Simulation summary

With GGA-PBE, we obtain for Ag8S3O [F-43m] (remark: doubtful: the cell and its end members may not have kept one structure) a formation energy referenced to the Pn3̄m phases of Ag₂O and Ag₂S of 26.76 meV atom⁻¹.